Task: estimate the r2SCAN meta-GGA result for a substitutional Zn atom in diamond cubic Si (remark: may be far off, from a poor partition).
Answer: zinc Bader net charge at a total defect charge of 0 0.05 e, zinc Bader net charge at a total defect charge of -1 0.00 e and zinc Bader net charge at a total defect charge of -2 -0.01 e